Calculated properties

When La<sub>4</sub>Y<sub>2</sub>Si<sub>3</sub>Se<sub>3</sub> (C2/m, No. 12) is calculated with DFT (r2SCAN), the volume is 28 Å³ per atom.